First-principles data

Formula  Symmetry  Theory  Average V Bader charge [e]  Average Pt Bader charge [e]
PtV  No. 51  r2SCAN meta-GGA  1.15  -1.15